DFT results

- O interstitial near the SiO2/4H-SiC(11-20) interface, host a-SiO2, depth from interface 1: 0.0 Å, bonded neighbors: 3 Si at q = +2, 2 Si at q = -2: HISS (remark: one site in one model; the defect moves or rebonds away from this site; the same calculation in HSE06 missed its lab check) transition level above valence band of 4H-SiC (0/-2) 3.18 eV